IrC$_6$N$_6$H$_3$ in P-31m
functional: revTPSS
remark: doubtful
m$_e$*: 1.21 m_0

CsRbNbCl$_4$Br$_2$ in I-4m2, under uniaxial strain of -1.5% in the [001] direction
functional: PBEsol+DMFT
largest screened d-shell local moment in the paramagnetic phase: 0.922 μ_B
largest instantaneous d-shell moment m$_{inst}$: 1.613 μ_B

ordered W$_{0.5}$Mo$_{0.5}$S$_{1.25}$Te$_{0.75}$ in P3m1
functional: PET-OMat-S+D3(BJ) (machine-learned potential)
stiffness matrix element C44: 22.94 GPa
Poisson's ratio ν$_H$ in the Hill approximation: 0.225

MgNi2Ga in Fm-3m
functional: DFT-PBEsol
volume: 12.4 Å³/atom

vanadium(IV) oxychloride (VOCl$_2$) in C2/m
functional: rev-vdW-DF2
remark: doubtful: it relaxed to a cell whose proportions differ from the given one's by over 8%
formation energy: -1.78 eV atom⁻¹
lab value: VOCl2 (Immm): formation enthalpy = -165 kcal/mol, or -1.789 eV/atom (298 K)

Pt2NiGa in P4/mmm
functional: PET-OMat-S (machine-learned potential)
stiffness matrix element C44: 79.50 GPa
Poisson's ratio ν$_H$ in the Hill approximation: 0.338
longitudinal wave speed c$_L$ in a polycrystal: 4.359 km s⁻¹
polycrystalline transverse sound velocity: 2.157 km s⁻¹
Debye temperature (elastic): 298.5 K

ordered GaTe$_{0.125}$Se$_{0.5}$S$_{0.375}$ in P3m1, biaxial ε$_∥$ = -1.6%, (0001) plane
functional: r²SCAN+D3(BJ)
strain energy: 5.371 meV atom⁻¹
direction-averaged in-plane stress σ$_{ip}$ (positive for tension): -2.188 GPa

V8Ni in I4/mmm
functional: BLYP
computed VBM–CBM gap: 0.00 eV

YNiSb in F-43m
functional: DFT (r2SCAN)
Poisson's ratio ν$_H$ in the Hill approximation: 0.243
longitudinal wave speed c$_L$ in a polycrystal: 5.042 km s⁻¹
polycrystalline transverse sound velocity: 2.938 km s⁻¹
Debye temperature (elastic): 350.8 K

BaPbHgO$_2$I$_2$ in Cm
functional: hybrid DFT (HSE06)
computed E$_g$^dir: 3.507 eV
hole effective mass m$_h$* harmonically averaged over directions: 1.267 m_0
G$_{Hill}$: 11.49 GPa
Hill-averaged Young's modulus: 29.95 GPa
Poisson's ratio ν$_H$ in the Hill approximation: 0.303
longitudinal wave speed c$_L$ in a polycrystal: 2.418 km s⁻¹

RbScTe$_2$ in R-3m
functional: DFT (r2SCAN)
volume: 34.4 Å³/atom

AuZn5 in F-43m
functional: DFT-PBEsol
589 nm reflectivity: 77.42 %
589 nm refractive index: 3.105
extinction coefficient at 193 nm: 1.939

SrTaSbO6 in P312
functional: MACE-MPA-0 (machine-learned potential)
G$_{Hill}$: 41.18 GPa
Hill-averaged Young's modulus: 105.8 GPa
stiffness matrix element C11: 206.6 GPa
stiffness matrix element C12: 92.54 GPa
stiffness matrix element C13: 38.99 GPa
stiffness matrix element C33: 83.39 GPa

Cr$_5$B$_3$ in I4/mcm, pressure: 6 GPa
functional: DFT (r2SCAN)
cell parameter a: 5.377 Å
c: 9.799 Å
crystallographic density D$_x$: 6.855 g cm⁻³
average nearest-neighbor distance ⟨d$_{NN}$⟩: 2.065 Å
minimum distance from Cr to its nearest neighbors: 2.133 Å
maximum distance from Cr to its first-shell neighbors: 2.239 Å
lab value: Cr5B3 (Cr5B3 type, I4/mcm) at ambient pressure: a = 5.46 Å

Co$_4$Ni$_3$Cu in P2/m, in the Co$_4$Ni$_3$Ag lattice
functional: PBEsol+DMFT
largest screened d-shell local moment in the paramagnetic phase: 1.211 μ_B
largest instantaneous d-shell moment m$_{inst}$: 1.732 μ_B
quasiparticle mass renormalization: 2.834

NbRu5RhAl5 in I-4m2
functional: DFT (r2SCAN)
volume: 13.7 Å³/atom

HfCr$_4$Al$_3$ in P4/mmm
functional: AM05
D(E) averaged from about 0.2 eV below to about 0.2 eV above E$_F$: 0.651 states/eV per atom
spin polarization P close to the Fermi level: -24.24 %
highest spin moment of any atom: 2.566 μ_B

carbon diselenide (CSe$_2$) in Pa-3
functional: rev-vdW-DF2
m$_e$*: 1.78 m_0

AsSeCl in P21/m
functional: DFT (LDA)
minimum optical phonon frequency ω$_{min}$ at the Γ point (imaginary modes negative): 70.10 cm⁻¹
photon energy at which the absorption coefficient reaches 10 μm⁻¹: 1.942 eV
589 nm reflectivity: 40.65 %
589 nm refractive index: 4.410
extinction coefficient at 589 nm: 0.670
193 nm refractive index: 0.737

BAl$_2$P$_2$As in P3m1
functional: SevenNet-0 (machine-learned potential)
G$_{Hill}$: 35.93 GPa
Hill-averaged Young's modulus: 94.74 GPa
stiffness matrix element C11: 132.2 GPa
stiffness matrix element C12: 63.96 GPa
stiffness matrix element C13: 57.32 GPa
stiffness matrix element C33: 162.5 GPa

BiZnPTe in R-3m, biaxial ε$_∥$ = +1%, (0001) plane
functional: PET-OMat-S+D3(BJ) (machine-learned potential)
volume: 25.3 Å³/atom

C$_9$H$_5$N in P-1
functional: r²SCAN+D3(BJ)
cell parameter a: 3.760 Å
b: 8.778 Å
c: 10.18 Å
crystallographic density D$_x$: 1.300 g cm⁻³
average nearest-neighbor distance ⟨d$_{NN}$⟩: 1.147 Å
minimum distance from H to its nearest neighbors: 1.081 Å

Ga$_3$AlN$_3$P in R3m, biaxial ε$_∥$ = -1.5%, (0001) plane
functional: evGW@r²SCAN
computed E$_g$^dir: 1.054 eV

BeCd4S5 in I-4
functional: hybrid DFT (HSE06)
computed VBM–CBM gap: 2.61 eV